First-principles data

| Compound | Symmetry | System | Method | Remark | Result |
|---|---|---|---|---|---|
| MgO | Fm-3m | vacancy of Mg, charge +1, spin 3/2, about C2v symmetry, nucleus: O with 6 Mg at 2.07 to 2.14 Å, 2.94 Å from the atom with the most spin, mean of 8 alike | r2SCAN on HSE06 geometries | HSE06, which gave the structure, may spread the hole too far; in a test radical the isotropic part was over 25% off the all-electron value | isotropic ¹⁷O hyperfine coupling a -1.27 MHz; axial ¹⁷O hyperfine coupling b (A∥ = a + 2b) -1.99 MHz |
| NH$_3$(a) + Cl(a) → NH$_2$(a) + HCl(a) on NbSi$_2$(10$\bar{1}$2) (Si-terminated) | - | - | rev-vdW-DF2 | - | N-H distance in the transition state (breaking bond) 1.64 Å; H-Cl distance in the transition state (forming bond) 1.39 Å; magnitude of the transition state's imaginary frequency (rigid slab) 139 cm-1; net Bader charge on the adsorbate in the transition state -0.76 e; zero-point correction to the forward barrier -0.17 eV |
| diamond cubic Si | Fd$\bar{3}$m, cubic | Ag substitutional, in its lowest form at each charge | r2SCAN | the spin is unsure | relaxation volume (charge +1, Fermi level at the valence band top) 5.1 Å³; relaxation volume (charge +1, Fermi level at the conduction band bottom) 2.2 Å³; slope of the formation energy with tensile biaxial strain in the (001) plane (charge +1, Fermi level at the valence band top) -39 meV/%; slope of the formation energy with tensile strain under uniaxial stress along [110] (charge +1, Fermi level at the valence band top, minimum over orientations) -48 meV/%; slope of the formation energy with tensile strain under uniaxial stress along [110] (charge +1, Fermi level at the valence band top, maximum over orientations) 11 meV/% |
| pristine W(110) | - | C atom (bonded to H and 2 C, and to 2 W of the surface; C-C 1.49 to 1.50 Å, C-surface W 2.23 to 2.48 Å; one of 2 alike) of intact adsorbed RuCp2, coverage 0.88 per nm² | PBEsol ΔSCF on r2SCAN+rVV10 geometries | its lab check passed, but had no case like this; partly dissociated, with a bond stretched by over 18% | core-level C 1s binding energy (from the Fermi level, calibrated to one measured line) 284.44 eV |
| aqueous conversion of [VO2F2]⁻ (tetrahedral, singlet) to [VO2F2(H2O)2]⁻ (octahedral, singlet) | - | balanced by liquid water | ωB97M-V/SMD//B3LYP-D4 with 12 explicit outer waters and a learned potential's vibrations | not checked against measurements; unsure by about 10 kJ/mol | standard Gibbs energy change at 25 °C 29.0 kJ/mol |
| reaction Ru(C2H5)Cp(CO)2* → Ru(CH3CH)Cp(CO)2* + H* on Ru(10-11) | - | - | rev-vdW-DF2 | this method puts whole depositions too far uphill | reaction energy (each species adsorbed separately) -1.33 eV |
| gaseous IrS2⁺ | - | rearranged, cation of: iridium disulfide | ωB97M-V//ωB97X-D3(BJ) | a ground state's spin is unsure; spin-contaminated | ground-state spin multiplicity 1 |
| single-layer Ga$_2$Se$_3$ with an α-In$_2$Se$_3$-type structure | - | at +1% biaxial strain, in a form with sixfold metals and the middle anion centred (AbCaB), on the polar form's lattice | r2SCAN | not checked against measurements | energy relative to the polar form 564.26 meV per 5-atom cell |
| wurtzite GaN | P63mc | Cu on Ga's site, charge +1, spin 3/2, about C3v symmetry, nucleus: Ga with 4 N at 1.94 to 1.96 Å, 6.37 Å from the atom with the most spin, mean of 6 alike | r2SCAN on HSE06 geometries | - | net spin on the atom (in its Voronoi cell) 0.001 electrons |
| anatase TiO$_2$ | - | Al substituting for Ti, charge +1, spin 1, about Cs symmetry, nucleus: O with 3 Ti at 1.91 to 2.02 Å, 2.71 Å from the atom with the most spin, mean of 2 alike | DD-PBE0 on HSE06 geometries | a lower, rearranged state exists | isotropic ¹⁷O hyperfine coupling a -5.38 MHz; axial ¹⁷O hyperfine coupling b (A∥ = a + 2b) -4.69 MHz; quadrupole coupling eQVzz/h of ¹⁷O 1.33 MHz; net spin on the atom (in its Voronoi cell) 0.061 electrons |
| alpha-Ge | - | vanadium substitutional, charge -1, 2 unpaired electrons, no free-carrier scattering, 1e20 defects/cm³ | PBEsol (partly with r2SCAN force constants) + T-matrix and Boltzmann transport | the same calculation in r2SCAN missed its lab check on dopants that give free carriers; leaves out scattering by the defect's spin or reorientation; from a small supercell, whose images affect the defect strongly; the host's gap nearly or wholly closes in this functional | lattice thermal conductivity at 300 K (with only the defect's mass change) 48.7 W/(m K); lattice thermal conductivity at 300 K (with only the defect's force-constant change) 29.9 W/(m K) |
| Al-doped tetragonal (P42/nmc) ZrO$_2$ with Al on 6.25% of cation sites and compensating vacancies on 1.56% of O sites | - | clamped to the polar phase's (111) plane at +1% biaxial strain, in its own lowest orientation, one quasi-random Zr30Al2O63 cell | r2SCAN+rVV10 | - | mean Born effective charge of Al 3.21 e; mean Born effective charge of Zr 5.36 e; mean Born effective charge of O -2.65 e |
| aqueous [B(HPO4)(OH)2]⁻ | - | trigonal planar, singlet, ligand bound by 1 phosphoryl O, protonated at phosphoryl O; ligand, in any protonation state: phosphate | ωB97M-V/SMD//B3LYP-D4 with no outer waters | - | Wiberg bond order from B to the ligand's phosphoryl O 0.92; lowest Wiberg bond order from B to hydroxide 1.01; highest Wiberg bond order from B to hydroxide 1.03 |
| amorphous multicomponent oxide with In, Ga and Zn cations in a mole ratio of 10:1:1 | - | O atom (bonded to 3 In and 1 Zn; 3.53 Å from the defect) at interstitial H (charge -1; as H on metal; nearest metals In at 1.9 Å, In at 2.2 Å, In at 2.6 Å, In at 3.2 Å and In at 3.3 Å) | r2SCAN | not checked against measurements; a learned potential made the glass; usually not the lowest form at this charge; without the cell's charged background, about 0.2 eV higher per unit of positive charge; with the core hole its sign may differ | initial-state O 1s binding-energy shift (relative to its element's mean in the defect-free film) 0.50 eV; initial-state O 1s binding-energy shift (relative to the same atom without the defect) 0.01 eV |
| monoclinic Ga$_2$O$_3$ | - | Mg substituting for Ga, octahedral Ga site, charge -1 | HSE06 | - | distance from Mg to O (the nearest O) 2.00 Å; stretching force constant between Mg and O (the nearest O) 4.4 eV/Å²; distance from Mg to O (the 2nd to 3rd nearest O) 2.02 Å; stretching force constant between Mg and O (the 2nd to 3rd nearest O) 3.8 eV/Å²; distance from Mg to O (the 4th nearest O) 2.08 Å; stretching force constant between Mg and O (the 4th nearest O) 2.2 eV/Å² |
| PH3 adsorbed on dried amorphous SiO2, with strained, exposed Si and 1.4 free OH per nm² | - | coverage 0.69 per nm², intact | RPBE-D3//r2SCAN+rVV10 | the same calculation in r2SCAN+rVV10 missed its lab check; one small patch, and a learned potential made the glass; the surface is metastable, as it has a lower form | adsorption energy (negative if bound) -0.58 eV |
| gaseous SiCl(OSiH3) | - | name: chloro(siloxo)silicon | ωB97M-V//ωB97X-D3(BJ) | - | change in the cation's energy on relaxing from the neutral's geometry -0.77 eV; change in the anion's energy on relaxing from the neutral's geometry -0.32 eV |
| the reaction NBN* → BN* + N* on Ir(111) | - | - | RPBE//rev-vdW-DF2 | - | activation barrier from the adsorbed reactant 0.97 eV |
| CHCCH adsorbed on the Si-terminated CoSi$_2$(111) surface precovered with 16.1 Si atoms/nm² | - | 1.12 nm² cell | r2SCAN+rVV10//rev-vdW-DF2 | the same calculation in rev-vdW-DF2 missed its lab check on clean surfaces | formation energy (against CH4(g) and H2(g)) 4.79 eV; change in adsorption energy from the clean surface (positive if weaker) 0.33 eV |
| an isolated pair of neutral P and Pd atoms | - | lowest electronic state found, relative to the separate atoms | scalar-relativistic Hartree-Fock | not checked against measurements | interaction energy (0.6 Å apart) 731.3 eV; interaction energy (0.7 Å apart) 446.2 eV; interaction energy (0.8 Å apart) 279.4 eV; interaction energy (0.9 Å apart) 169.0 eV; interaction energy (1 Å apart) 101.7 eV; interaction energy (1.1 Å apart) 61.82 eV |
| crystalline germanium (Fd-3m) with 2.0×10²⁰ cm⁻³ of arsenic impurities occupying 0.463% of the lattice sites | - | periodic array of neutral dopants, at the undoped r2SCAN lattice, no spin-orbit coupling, conduction band edge taken at L | TASK on r2SCAN geometries | not checked against measurements | shift on doping of the lowest level into which the conduction band edge splits -0.114 eV; spectral weight of the lowest level into which the conduction band edge splits 23 %; shift on doping of the second-lowest level into which the conduction band edge splits -0.018 eV; spectral weight of the second-lowest level into which the conduction band edge splits 75 % |
| binding of F⁻ to [GeF$_4$(H$_2$O)$_2$] in water to give [GeF$_5$(H$_2$O)]⁻ and H$_2$O | - | - | PBE0-D3(BJ)/SMD//B3LYP-D4 with no outer waters | the same calculation in ωB97M-V/SMD missed its lab check; the method's mean absolute error on like measurements is 8.8 log units | log10 of the binding constant at 25 °C 21.0 |
| Li atom inserted into amorphous Ta$_{36}$Si$_{14}$N$_{50}$ | - | relaxed from the largest voids, mean over sites | r2SCAN | a learned potential made the glass | Bader charge of Li (at the easiest hop's saddle) 0.85 e; Bader volume of Li (at the easiest hop's saddle) 2.8 Å³; magnetic moment of Li (at the easiest hop's saddle) 0.0 μB; distance from Li to its nearest atom (at the easiest hop's saddle) 1.83 Å |
| low-density a-InGaZnO$_4$ model with ρ = 5.24 g·cm⁻³ | - | Ga atom (bonded to 4 O at 1.84 to 1.88 Å), defect-free, quenched sample 2 | LAK on r2SCAN geometries | such values missed their lab check; a learned potential made the glass | quadrupole coupling C_Q of ⁷¹Ga 18.3 MHz |
| (3-aminopropyl)triethoxysilane adsorbed on bare Mo(110) | - | coverage 0.65 per nm², intact | vdW-DF2 | the same calculation in r2SCAN+rVV10 missed its lab check | adsorption energy (negative if bound) -1.58 eV |
| the reaction RuHCl3* → RuCl3* + H* on Al-terminated RuAl(100) | - | - | RPBE//rev-vdW-DF2 | this method puts whole depositions too far uphill; a bond is so stretched that an adsorbate may be little more than its pieces | reaction energy (each species adsorbed separately) 0.67 eV |
| bimolecular oxidative-addition reaction between W(CO)$_5$(g) and NH$_3$(g) producing WH(NH$_2$)(CO)$_5$(g) | - | - | ωB97X-D3(BJ) | - | Hirshfeld charge on the W in the first reactant 0.13 e; N-H distance (reacting bond in the second reactant) 1.01 Å; N-H Mayer bond order (reacting bond in the second reactant) 1.00; Hirshfeld charge on the N in the second reactant -0.33 e |
| third transition state in the aqueous cleavage of the Si-O bond of Si(OH)3-OB(OH)2 (a cluster model of borosilicate glass) by HF2⁻ | - | 3 further explicit waters, etchant at 1 mol/L, associative path; at this point: Si-O breaks | ωB97M-V/SMD//B3LYP-D4 | - | Si-O Wiberg bond order (bond to the leaving group) 0.20; intrinsic atomic orbital charge on the central Si 1.95 e; intrinsic atomic orbital charge on the leaving O -0.73 e |
| the aqueous equilibrium [Pb(H2O)6]²⁺ + SO4²⁻ ⇌ [Pb(SO4)(H2O)3] + 3 H2O | - | ligand, in any protonation state: sulfate | ωB97M-V/SMD//B3LYP-D4 with 12 explicit outer waters | this method missed its lab check; the method's mean absolute error on like measurements is 1.8 log units | log10 of the binding constant at 25 °C 3.0; standard Gibbs energy of reaction at 25 °C -17.3 kJ/mol |
| an adlayer of NH2 on Mo/Si-terminated tetragonal MoSi2(110) | - | 1.25 nm² cell | rev-vdW-DF2 | the surface itself rearranges; at best metastable in rev-vdW-DF2 | work function (15.2 per nm²) 3.07 eV; mean Bader charge per adsorbate (15.2 per nm²) -0.67 e |
| bare Rh(111) surface | - | reaction MoO2Cl* → MoO2* + Cl* (further dissociation; following MoO2Cl2 → MoO2Cl* + Cl*; the grafted Mo is bonded to three Rh of the surface), 0.99 nm² cell | rev-vdW-DF2//r2SCAN+rVV10 | not checked against measurements; its electronic state is in doubt; r2SCAN+rVV10's magnetism here may be an artefact | reaction energy 0.48 eV; reaction energy (to the product, at the best site found) 0.19 eV |
| amorphous multicomponent oxide with In, Ga and Zn cations in a mole ratio of 1:3:2 | - | Ga atom (neighbours O at 1.85, 1.88 and 1.89 Å; nearest metal Ga at 2.87 Å; 1.87 Å from the defect) with the most spin in its sphere at an O vacancy holding one H (charge 0; as H on metal; the missing O was bonded to 3 Ga; nearest metals Ga at 1.9 Å, Ga at 1.9 Å, Ga at 2.0 Å, Ga at 3.3 Å and Ga at 3.3 Å) | HSE06 on r2SCAN geometries | a learned potential made the glass; it may ionize in a larger cell; this form is never the stable one in HSE06 | net s spin on the atom (in its PAW sphere) 0.187 electrons; net p spin on the atom (in its PAW sphere) 0.127 electrons; net d spin on the atom (in its PAW sphere) 0.003 electrons |